DFT results

| crystal | case | functional | remark | result |
|---|---|---|---|---|
| near-interface Ge dangling bond backed by three Ge, GeO2 on Ge(001) | 1.4 Å into the Ge from interface 2 | HISS | one site in one model; one charge is only metastable; the same calculation in HSE06 failed its lab check on Si and SiC | transition level above valence band of Ge (+1/0) -0.30 eV |
| near-interface Ge dangling bond backed by three Ge, Al2O3 on Ge(001) | 0.5 Å into the Ge from interface 2, the lower (001) face of Ge against Al2O3 | HISS | one site in one model; one charge is only metastable; the same calculation in HSE06 failed its lab check on Si and SiC | transition level above valence band of Ge (+1/0) -0.20 eV |
| near-interface Ge dangling bond backed by three Ge, HfO2 on Ge(001) | 0.4 Å into the Ge from interface 1, the upper (001) face of Ge against HfO2 | HSE06 | one site in one model; this method failed its lab check on Si and SiC | transition level above valence band of Ge (0/-1) 0.08 eV; transition level below conduction band of Ge (0/-1) 0.59 eV; transition level above valence band of amorphous HfO2 (0/-1) 1.96 eV; transition level below conduction band of amorphous HfO2 (0/-1) 3.60 eV |